Simulation summary

[PBEsol+U] KAgF3 (space group Pnma): electronic contribution to the dielectric constant = 4.10, ionic dielectric constant ε_ion = 3.98, RI = 2.02, Δn = 0.634, reflectance R (hν < E_g) = 0.115, optical polarizability = 9.84 Å³ per formula unit
[HSE06] AuYO2 (space group R-3m): electronic contribution to the dielectric constant = 4.73, RI = 2.17, Δn = 0.107, reflectance R (hν < E_g) = 0.137, optical polarizability = 8.73 Å³ per formula unit